DFT results

When MgTi2Rh3 (space group P4/mmm) is calculated with r²SCAN, the Ti–Rh nearest-neighbor distance is 2.59 Å and the Mg–Rh nearest-neighbor distance is 2.76 Å.
We ran r²SCAN on CaTiIr2Al (space group I-4m2) and found that its Ir–Al nearest-neighbor distance is 2.53 Å, its Ti–Ir nearest-neighbor distance is 2.53 Å and its Ca–Ir nearest-neighbor distance is 3.17 Å.